Calculated properties

Formula	Space group	System	Functional	Relative Se-p weight at the conduction band edge of the isolated layer [%]	Si s-projected share of the lowest unoccupied states of the isolated monolayer [%]	Relative Si-p weight at the conduction band edge of the isolated layer [%]
Si2Se	Pmmn	orbitals: Se Si	r2SCAN+D4	3	14	69